HSE06@PBE predicts that a freestanding sheet of monoclinic BiSbTe3 in C2/m, no. 12 (number of layers: 1) has a conduction band minimum below the vacuum level of 4.01 eV. LDA predicts that a freestanding sheet of rhombohedral Tl2O in R-3m, no. 166 (2-layer slab) has a conduction band minimum below the vacuum level of 4.30 eV. GGA-PBE predicts that the (010) surface of Al2In2BP5 in Cm (7.7 Å film) has a conduction band minimum below the vacuum level of 4.19 eV. GGA-PBE predicts that the (100) face of beta-InGaO3 (thickness t = 12.7 Å) has a conduction band minimum below the vacuum level of 4.98 eV.